PBE0-D3(BJ) gives gaseous [Y(NHMe)3]2 a dipole moment of 0.03 D, a HOMO energy of -5.70 eV, a theoretical HOMO-LUMO gap of 5.03 eV, a zero-point energy of 833.1 kJ/mol, a standard entropy at 298 K of 747 J/(mol K) and a harmonic wavenumber of the strongest infrared band of 498 cm-1.